Computed values

tetragonal CsAuBr3 perovskite was studied in r2SCAN+rVV10, where its modulus of rigidity (G) equals 9 GPa and its Young's modulus of elasticity equals 23 GPa.
Within r2SCAN+rVV10, K3PtI in P-6m2 is found to have a modulus of rigidity (G) of 5 GPa and a Young's modulus of elasticity of 13 GPa.